cubic AgSbSr2 [#225] | HSE06 | calculated smallest direct band-gap energy E_g,dir 0.39 eV
monoclinic Ir2Ni2Rh [#12] | r2SCAN+rVV10 | highest magnetic moment on any atom 0.65 μ_B | saturation magnetic polarisation J_s 0.00 T | magnitude of the spin polarization at the Fermi level 0.00 % | energy of the lowest non-ferromagnetic order relative to the ferromagnetic state -5 meV per magnetic atom